reaction Zn(C2H5)(acac)* → Zn(acac)* + C2H5* on Mo(110), acac: acetylacetonate by harmonic transition-state theory on rev-vdW-DF2 (remark: this method missed its lab check on barriers; a reactant or product has no intact minimum) -> log10(kf/s⁻¹) at 200 °C 7.5, log10(kf/s⁻¹) at 300 °C 8.2, log10(kf/s⁻¹) at 400 °C 8.6, log10 of the reaction probability per gas-surface collision at 300 °C 0.0
SiGe (F-43m) with Ga replacing 0.926% of the Si atoms (2.2×10²⁰ cm⁻³), ordered alloy, periodic array of neutral dopants, at the undoped r2SCAN lattice, no spin-orbit coupling by DFT (r2SCAN) (remark: not checked against measurements) -> Ec(L) − E_CBM in the undoped host 0.421 eV, Δ(EL − Ec) of the L conduction valley on doping 0.000 eV